First-principles data

## LiMgCr6GaC3 (P2/m, No. 10), (001) face
r2SCAN results
γ_surf: 0.54 J/m2

## V4BeC4 (I4/m, No. 87), (001) face
PBEsol results
γ_surf: 1.98 J/m2